Simulation summary

r2SCAN run on Sr2Pt3InGa4 (space group P-4m2) finished: shear elastic modulus = 27.8 GPa, Young's modulus = 75.7 GPa, ν = 0.36, density = 9.29 g/cm3, hydrostatic bulk modulus = 91.5 GPa, universal elastic anisotropy (AU) = 0.33
r2SCAN run on Hf8CN4 (space group R-3m) finished: shear elastic modulus = 104 GPa, Young's modulus = 267 GPa, ν = 0.28, density = 13.3 g/cm3, hydrostatic bulk modulus = 205 GPa, universal elastic anisotropy (AU) = 0.43
r2SCAN+rVV10 run on NiN2Se2 (space group C2/m) finished: shear elastic modulus = 13.3 GPa, Young's modulus = 33.2 GPa, ν = 0.25, density = 4.08 g/cm3, hydrostatic bulk modulus = 13.0 GPa, universal elastic anisotropy (AU) = 10
r2SCAN run on CaAg2Zn3 (space group P6/mmm) finished: shear elastic modulus = 32.4 GPa, Young's modulus = 85.0 GPa, ν = 0.31, density = 6.79 g/cm3, hydrostatic bulk modulus = 75.0 GPa, universal elastic anisotropy (AU) = 0.15